Q: What does DFT-LDA give for cubic LaAlO3 [Pm-3m] (+1.5% biaxial strain in the (001) plane)?
A: The strain energy per atom is 5.811 meV/atom and the average in-plane stress (σxx + σyy)/2 (tensile > 0) is 6.002 GPa.